First-principles data

AgCl (space group P63mc), (10-10) surface, 3.6 Å film by HSE06@PBE => EA 3.35 eV [lab value: AgCl (Fm-3m): electron affinity = 3 eV]
BiSb₃Te₂Se₄, 2D form by PBEsol => mean nearest-neighbour (NN) spacing 2.848 Å, thickness t measured between outermost atomic centres 7.348 Å, cell parameter a 4.101 Å, cell length b 7.095 Å, mean bond length at the Te site for 3-fold coordination 3.031 Å, mean bond length at the Se site for 3-fold coordination 2.862 Å
AlSe (space group No. 12), 2D form, layer count 2 by LDA => calculated energy band gap 1.34 eV
Pb3SSe2 (space group I4/mmm), P substituting for Se, 1 in 10 by r2SCAN => substitution energy E_sub 2.03 eV
CuIn₂Al₃O₈ (space group No. 1), mercury atom occupying an indium lattice site (site 2 of 2), 1 out of 4 by RPBE => electronic DOS in a window of about ±0.4 eV centered on the Fermi energy 0.132 states/eV per atom, spin polarization near E_F -84.10 %, total spin magnetic moment of the cell 1.001 Bohr magnetons, maximum local spin moment 0.361 Bohr magnetons
Ga₄Al₂AsN₃P₂ (space group No. 5) by PBE+D3(BJ) (remark: doubtful: it includes the strain energy of another functional's geometry) => ΔH_mix relative to Ga₂AlAs₂P (I-4m2) and Ga₂AlN₂P (I-4m2) 81.93 meV/atom
SiGe₅N₈ (space group No. 6), oxygen atom occupying a nitrogen lattice site (site 4 of 8), 1 out of 16 by PBEsol => cell parameter a 8.036 Å, cell length b 3.084 Å, unit-cell parameter c 8.053 Å, average bond length at the dopant site (3 nearest neighbors) 1.913 Å, relative variation of the volume per atom 1.531 %
Cd₂Zn₃Se₂Te₃ (space group No. 160) by MACE-MPA-0 (machine-learned potential) => atomic volume 29.9 Å^3/atom
Si₂GeSn (space group No. 115), magnesium atom occupying a tin lattice site, +2% equibiaxial strain parallel to (001), Mg doping level 25% by revPBE => calculated ε(lowest unoccupied) − ε(highest occupied) 0.000 eV
HfTiSi8C10 (space group Cm) by PBEsol0 => calculated energy band gap 2.50 eV
CdI2-type FeBr₂ (space group No. 164), 2D form, layer count 4 by LDA => electronic DOS in a window of about ±0.2 eV centered on the Fermi energy 1.180 states/eV per atom, spin polarization near E_F -100 %, maximum local spin moment 3.439 Bohr magnetons
Mo₂ReS₅Se (space group No. 8), 2D form, layer count 2 by PBE+D3(BJ) (remark: doubtful) => work function 4.02 eV
BiSb₃Se₃Te₃ (space group No. 8), neutral antimony-on-selenium antisite defect (next to 3 Sb), supercell of 30 atoms by PBE0 (remark: doubtful) => total spin magnetic moment of the cell 0.000 Bohr magnetons, maximum local spin moment 0.000 Bohr magnetons
TiS (space group No. 187), (11-20) slab, t_film = 9.7 Å by PBEsol => surface energy σ 1.99 J/m²
WSSe (space group No. 160), 2D form, 1-layer-thick film by MS2 (remark: doubtful) => EA 4.05 eV
B2 RhAl (space group No. 221) by PBE => cell parameter a 3.010 Å, theoretical density 7.912 g/cc, mean nearest-neighbour (NN) spacing 2.606 Å, shortest interatomic distance 2.606 Å [lab value: a = 2.99 Å (CsCl type), density = 8.1 g/cm³ (X-ray)]
InP, neutral hydrogen at an interstitial site, supercell of 32 atoms by HSE06 (remark: doubtful: differences from other cells or methods may come from unequal k-meshes, smearings or other settings) => calculated widest band gap in the vicinity of the Fermi level 0.986 eV, total spin magnetic moment of the cell 0.998 Bohr magnetons, maximum local spin moment 0.035 Bohr magnetons [lab value: undoped InP (F-43m): band gap = 1.3 eV (300 K)]
4H-SiC (space group P63mc), In substituting for Si (site 1 of 2), under +1% of biaxial strain in the (0001) plane, 1 in 16 by PET-OMat-S+D3(BJ) (machine-learned potential) => substitution energy E_sub 4.16 eV
Ga₆PAs₃Sb₂ (space group No. 8), sulfur atom occupying an arsenic lattice site (6-fold site), doped with 8.33% sulfur by PBEsol => cell parameter a 5.552 Å, cell length b 5.340 Å, unit-cell parameter c 16.44 Å, average bond length at the dopant site (6 nearest neighbors) 2.689 Å, relative variation of the volume per atom 0.271 %
TiVRuC (space group No. 164), neutral carbon vacancy defect (next to 6 V), vs. pure elements, 32 atoms/cell by PET-MAD-S 1.6 (machine-learned potential) => E_form 1.93 eV
MgZnO₂ (space group No. 156), neutral copper at an interstitial site, vs. pure elements, 36 atoms/cell by SevenNet-0 (machine-learned potential) => E_form 3.64 eV
ZrCuSi₂ (space group No. 129), (100) slab, t_film = 5.5 Å by PBEsol => mean nearest-neighbour (NN) spacing 2.472 Å, film thickness (nucleus to nucleus) 3.716 Å, shortest interatomic distance 2.308 Å
In₄GaAs₂Sb₃ (space group No. 160), (11-20) slab, t_film = 8.9 Å by PBE => EA 3.65 eV
NaI (space group No. 139), strontium atom occupying a sodium lattice site, 1-in-16 doping, with -1.2% equibiaxial strain parallel to (001) by PBEsol => cell parameter a 4.466 Å, unit-cell parameter c 6.593 Å, average bond length at the dopant site (6 nearest neighbors) 3.224 Å, relative variation of the volume per atom 2.427 %